| crystal | case | theory | remark | initial-state Zn 1s binding-energy shift (relative to its element's mean in the defect-free film) [eV] | initial-state Zn 1s binding-energy shift (relative to the same atom without the defect) [eV] |
|---|---|---|---|---|---|
| a-InZnO (In:Zn = 1:2) | Zn atom (bonded to 4 O; 2.73 Å from the defect) at an O vacancy holding one H (charge +1; as H on metal; the missing O was bonded to 2 In and 2 Zn; nearest metals Zn at 1.9 Å, In at 2.1 Å, In at 2.2 Å, Zn at 2.7 Å and Zn at 3.4 Å) | r2SCAN | not checked against measurements; a learned potential made the glass; includes a lasting rearrangement of the glass; without the cell's charged background, about 0.2 eV higher per unit of positive charge; with the core hole its sign may differ | 0.08 | 0.07 |
| a-GaZnO (Ga:Zn = 1:2) | Zn atom (bonded to 4 O; 3.57 Å from the defect) at an O vacancy (charge 0; the missing O was bonded to 1 Ga and 2 Zn; nearest metals Zn at 1.3 Å, Ga at 1.6 Å, Zn at 1.7 Å, Zn at 3.4 Å and Ga at 3.5 Å) | r2SCAN | not checked against measurements; a learned potential made the glass; with the core hole its sign may differ | -0.42 | -0.26 |